Calculated properties

| crystal | symmetry | functional | computed VBM–CBM gap [eV] |
|---|---|---|---|
| Sb2O6S | P21212, No. 18 | hybrid DFT (HSE06) | 5.26 |
| TlPb2InS4 | Cmmm | hybrid DFT (HSE06) | 0.69 |